- zirconium titanium sulfide ZrTiS6 (space group Pm), two-dimensional crystal, 2 layers thick: PBE+D3(BJ) calculated lowest direct band-gap energy E_dir 0.433 eV
- Al-Co compound AlCo (space group P4/mmm): GGA-PBE (remark: doubtful: it includes the strain energy of another functional's geometry) ΔH_mix from the Fm-3m end members Al and Co -608.9 meV atom⁻¹
- ruthenium iridium oxide RuIr3O8 (space group Cmmm), neutral Va_O (site 2 of 3), 24-atom host supercell, chemical potentials taken from the elemental phases: GGA-PBE E_form 3.3 eV
- zirconium titanium nitride ZrTi4N5 (space group I4/m), (001) face, 4.3-Å-thick slab: GGA-PBE mean density of states in a window of roughly ±0.2 eV centred on EF 0.498 states/eV per atom
- ReGe2 (space group C2/m), (100) surface, 12.0 Å film: r²SCAN+D3(BJ) (remark: doubtful: it includes the strain energy of another functional's geometry) surface energy σ 2.0 J/m²
- copper tin nitride Cu4SnN4 (space group P-43m), C_N, sublattice concentration 1/16: GGA-PBE mean density of states in a window of roughly ±0.4 eV centred on EF 0.719 states/eV per atom
- Ga3InSe3S (space group P3m1), Cd_In, ε_biaxial = +2%, strain plane (0001) in the ordered-cell basis, doping level 1/4: PBE+D3(BJ) cell length a 3.863 angstrom, c lattice constant 15.50 angstrom, average distance from the dopant site to its 4 nearest neighbors 2.608 angstrom, change in cell volume per atom -1.629 %
- strontium tin nitride SrSnN2 (space group P4/nmm), (100) face, 6.0-Å-thick slab: HSE03 calculated lowest direct band-gap energy E_dir 0.260 eV
- In2SeS, two-dimensional crystal: HSE (remark: doubtful) electron affinity 3.9 eV
- Ca-Cd-Zn compound CaCdZn (space group Ima2), (010) face, 12.0-Å-thick slab: PET-OMAD-S (machine-learned potential) surface energy σ 0.8 J/m²
- cadmium aluminum tin oxide CdAl2SnO6 (space group P-3m1), neutral Va_O (next to 1 Al), 30-atom host supercell, chemical potentials taken from the elemental phases: r²SCAN+D3(BJ) (remark: doubtful) E_form 2.9 eV
- Ni-Ag-Cu-Sn compound Ni4AgCuSn2 (space group R-3m), neutral Ni_Cu, 32-atom simulation cell: DFT-LDA mean density of states in a window of roughly ±0.4 eV centred on EF 0.556 states/eV per atom
- GaIn5PAs5 (space group P3m1), neutral As_In (site 5 of 5), 36-atom simulation cell: HSE calculated occupied-unoccupied gap 0.000 eV
- platinum silicide Pt2Si3 (space group P63/mmc), (0001) face, 18.0-Å-thick slab: GGA-PBE workfunction 4.3 eV
- Zr-Au compound Zr2Au (space group I4/mmm), (100) face, 5.0-Å-thick slab: r²SCAN mean density of states in a window of roughly ±0.2 eV centred on EF 1.300 states/eV per atom
- Li3SbS3 (lithium thioantimonite) (space group R-3): GGA-PBEsol cell length a 7.034 angstrom, c lattice constant 19.14 angstrom, ρ_calc 2.900 g/cm³, avg. NN distance rNN 2.466 angstrom, mean interatomic distance between sulfur and its 5 nearest neighbouring atoms 2.484 angstrom
- Cd2SeTe (space group P3m1): GGA-PBEsol cell length a 4.443 angstrom, c lattice constant 7.272 angstrom, ρ_calc 5.761 g/cm³, avg. NN distance rNN 2.680 angstrom, shortest interatomic distance 2.633 angstrom
- chromium tantalum niobium oxide Cr2TaNbO8 (space group Imm2): PBE+rVV10L+U calculated band gap Eg 1.9 eV
- BiLiCl2Br2 (space group Cmmm): r²SCAN+rVV10 calculated band gap Eg 3.0 eV
- cristobalite-type BAsO4 (space group I-4), neutral As-on-B antisite, 30-atom cell: PBE0@PBE calculated widest gap in the density of states around EF 5.162 eV, calculated occupied-unoccupied gap 5.162 eV
- ZnSiN2 (zinc silicon nitride) (space group P3m1), Mg_Zn, sublattice concentration 1/9: GGA-PBE cell length a 3.074 angstrom, c lattice constant 5.279 angstrom, average distance from the dopant site to its 4 nearest neighbors 2.012 angstrom, change in cell volume per atom 0.245 %
- WMoO6 (space group Pmn21), sheet, 1 layer: DFT-LDA (remark: doubtful) electron affinity 7.8 eV
- hafnium zirconium nitride HfZr5N8 (space group I-4): PET-OMat-S (machine-learned potential) bulk modulus K 123 GPa
- fluorite-type cobalt disilicide(111) (space group Fm-3m), 12.2-Å-thick slab: WC (remark: doubtful: it includes the strain energy of another functional's geometry) surface energy σ 1.7 J/m²